fluorinated anatase TiO2(101), with 5.2 terminal F and 5.2 bridging F per nm², etch step *TiF2 + *O + HF(g) + H2O(g) → *TiF2-F + *O-H + H2O(g), where F is shared with Ti (HF splitting its H-F bond over TiF2 and O, with H2O as the proton's relay), 1.16 nm² slab cell by r²SCAN+rVV10 => d_Ti-F (new bond, product) 2.00 angstrom, d_O-H (new bond, product) 0.97 angstrom